Calculated properties

Compound	Space group	System	Functional	Result
Zn3In2Se6	Cm	-	r2SCAN+rVV10	density 5.38 g/cm³; formation energy with respect to competing phases 16 meV/atom; E_coh per atom 3.15 eV/atom
Co4Ni5	I4/mmm	-	r2SCAN	density 9.22 g/cm³; formation energy with respect to competing phases 23 meV/atom; E_coh per atom 4.68 eV/atom; density of states at the Fermi energy 0.93 per eV per atom
K2Cu2SnTe4	Fmm2	-	r2SCAN+rVV10	density 5.33 g/cm³; formation energy with respect to competing phases 21 meV/atom; E_coh per atom 3.18 eV/atom
Sm2RhGe3	P63/mmc	-	r2SCAN	density 8.20 g/cm³; formation energy with respect to competing phases -12 meV/atom; density of states at the Fermi energy 0.27 per eV per atom
Nd3IrSi2	Pnma	-	r2SCAN	density 7.62 g/cm³; formation energy with respect to competing phases 19 meV/atom; density of states at the Fermi energy 0.60 per eV per atom
Cd4SeS3	Pmn21	-	r2SCAN+rVV10	density 5.02 g/cm³; formation energy with respect to competing phases 2 meV/atom; E_coh per atom 2.93 eV/atom
VIr31	Pm-3m	no spin	r2SCAN	density 22.02 g/cm³; E_coh per atom 7.10 eV/atom; density of states at the Fermi energy 0.929 per eV per atom
RbAu(SeO4)2	C2/m	-	optB86b-vdW	density 5.02 g/cm³; formation energy with respect to competing phases 13 meV/atom
Ca4ZrTi3Si4O20	P-1	-	r2SCAN	density 3.64 g/cm³; formation energy with respect to competing phases 6 meV/atom; E_coh per atom 6.59 eV/atom
Ce2Pd2Pb	P4/mbm	-	r2SCAN	density 9.54 g/cm³; formation energy with respect to competing phases -57 meV/atom; E_coh per atom 4.63 eV/atom; density of states at the Fermi energy 0.77 per eV per atom
In8Ga16Al6SnSiO48	C2	spin-restricted	r2SCANh	density 5.80 g/cm³
Zr36Ge18N19	P-6m2	spin-restricted	r2SCAN	density 7.05 g/cm³; E_coh per atom 6.25 eV/atom; density of states at the Fermi energy 0.376 per eV per atom